Pt4CuSe8 (space group R-3m)
functional: DFT-r2SCAN
lattice constant a: 7.414 Å
lattice constant c: 17.92 Å

magnesium carbonate (space group P321)
functional: DFT-r2SCAN
lattice constant a: 4.619 Å
lattice constant c: 7.643 Å

CrIr3 (space group Pm-3m), Nb on the Ir site, x_Nb = 8.33%
functional: DFT-PBEsol
lattice constant a: 3.797 Å
mean distance from the doped site to its 12 nearest neighbours: 2.712 Å
change in volume per atom: 1.608 %

ordered WS0.25Te1.75 (space group Cm), Bi on the Te site (site 2 of 7), 1 out of 14
functional: r2SCAN+rVV10
lattice constant a: 28.65 Å
lattice constant b: 3.505 Å
lattice constant c: 6.065 Å
mean distance from the doped site to its 3 nearest neighbours: 2.866 Å
change in volume per atom: -0.031 %

MnFe6Ge (space group P-6m2), Al on the Fe site (site 2 of 2), 1 out of 18
functional: DFT-PBEsol
remark: doubtful
lattice constant a: 4.988 Å
lattice constant c: 4.021 Å
mean distance from the doped site to its 12 nearest neighbours: 2.525 Å
change in volume per atom: 1.764 %

In4P3As, (11-20) film, about 10 Å thick ({110} on the underlying cubic axes)
functional: DFT-PBEsol
lattice constant a: 7.262 Å
lattice constant b: 13.91 Å
mean distance to the nearest neighbour: 2.540 Å
height between the outermost atoms: 9.153 Å

Al3PAsSb (space group P1)
functional: DFT-r2SCAN
lattice constant a: 4.081 Å
lattice constant b: 7.085 Å
lattice constant c: 10.81 Å

TiSn4S5Se5 (space group Cm)
functional: r2SCAN+D3(BJ)
lattice constant a: 32.13 Å
lattice constant b: 3.702 Å
lattice constant c: 6.074 Å
density: 4.955 g/cm³
mean distance to the nearest neighbour: 2.567 Å
β of the conventional cell: 90.46 °

Hg2Zn2S3Se (space group Cm), Bi substituting for Se, 1 in 4
functional: DFT-r2SCAN
lattice constant a: 15.16 Å
lattice constant b: 4.027 Å
lattice constant c: 7.050 Å
mean distance from the doped site to its 4 nearest neighbours: 2.688 Å
change in volume per atom: 1.892 %

Nb3Au2 (space group I4/mmm), Si on the Nb site (next to 5 Au and 9 Nb), x_Si = 16.7%
functional: DFT-r2SCAN
lattice constant a: 3.358 Å
lattice constant c: 15.48 Å
mean distance from the doped site to its 14 nearest neighbours: 3.030 Å
change in volume per atom: -1.363 %

Mg2LaPt2 (space group I4/mmm)
functional: DFT-r2SCAN
lattice constant a: 4.124 Å
lattice constant c: 12.43 Å

TiW2Mn (space group F-43m), Fe on the Mn site, 1 out of 8
functional: DFT-r2SCAN
lattice constant a: 6.143 Å
mean distance from the doped site to its 8 nearest neighbours: 2.663 Å
change in volume per atom: -0.070 %

Ag2CdGeS4 (space group I-42m)
functional: DFT-r2SCAN
lattice constant a: 5.608 Å
lattice constant c: 11.71 Å
density: 4.771 g/cm³
mean distance to the nearest neighbour: 2.354 Å
shortest distance between two atoms: 2.236 Å
expt.: Ag2CdGeS4 (orthorhombic): density 4.8334 g/cm³ (calculated from X-ray cell)

HfSnS2Te2 (space group Imma)
functional: DFT-PBEsol
lattice constant a: 7.638 Å
lattice constant b: 7.816 Å
lattice constant c: 10.72 Å

HgZn2SeTe2 (space group P3m1), As on the Se site (next to 4 Zn), 1 out of 6
functional: DFT-r2SCAN
lattice constant a: 4.319 Å
lattice constant c: 21.27 Å
mean distance from the doped site to its 4 nearest neighbours: 2.449 Å
change in volume per atom: -0.394 %

Ti8C3N4 (space group C2/m), P on the C site (site 2 of 2), 1 out of 6
functional: DFT-r2SCAN
lattice constant a: 8.640 Å
lattice constant b: 8.645 Å
lattice constant c: 6.103 Å
mean distance from the doped site to its 6 nearest neighbours: 2.290 Å
change in volume per atom: 3.874 %